Simulation summary

- NF3 adsorbed on GaN(0001), with OH on three in four of the top Ga atoms and H2O on the rest, coverage 0.95 per nm², intact: RPBE-D3//r²SCAN+rVV10 (remark: not checked against measurements; the slab has an unscreened polarization field; the surface is metastable, as it has a lower form; at best metastable, as a reacted form is lower in r2SCAN+rVV10) adsorption energy, defined as E(adsorbate/surface) − E(surface) − E(free adsorbate) -0.11 eV